* YIn11N12 in Cmc21: r²SCAN+rVV10 r2SCAN BTE mean free path Λ_50 at 50% thermal conductivity accumulation at room temperature 132.4 nm, relative weight of four-phonon processes in the scattering of heat-conducting phonons at room temperature (r2SCAN Boltzmann transport) 7.1 %
* ordered CdSe0.75S0.25 in Pmn21, temperature: 300: r²SCAN lattice thermal conductivity κ_L in the c direction at room temperature from the phonon BTE with the r2SCAN functional 6.58 W/(m K)
* TiVFe4Ge2 in R-3m: r²SCAN atomic volume 12.1 A^3/atom
* Hf2GeN4 (111) in Fd-3m: r²SCAN work function Φ 3.26 eV
* Cs5AgNi2Al2O10 in Fmm2: r²SCAN+U ρ_calc 4.10 g/cc
* Bi2ZrO4F2 in I4/mmm, wavelength: 248, thickness: 2000, diameter: 80, bias: 5, gap: HSE06, bands: semilocal: a photodiode's simulation (drift-diffusion, with HSE06's gap and AMSET on r²SCAN's bands) photodiode 3 dB bandwidth 1.74 GHz, QE (λ = 248 nm) 100 %, bandwidth-efficiency product 1.74 GHz, photodiode saturation current density 820.4 A/cm²
* Ca4LaBiTa2O12 (110) in P1: r²SCAN surface energy per unit area 1.12 J/m²
* zinc telluride (ZnTe) in P6422: DD-r²SCANH with spin-orbit coupling E_g^dir − E_g (DD-r2SCANH) 0.03 eV
* ordered Mg0.75Cd0.25Sb2 in P1: r²SCAN+rVV10 atomic volume 35.5 A^3/atom
* LaAsSe in Pnma: r²SCAN+rVV10 formation energy per atom -1.80 eV/atom
* Li2Ni9Si3O16 in Cm: r²SCAN shear modulus G 99 GPa, E 254 GPa
* ThTeS in R3m: r²SCAN with the gap of HSE06, with independent particles max. principal optical refractive index extrapolated to zero photon energy 2.89, single-oscillator energy E_0 4.7 eV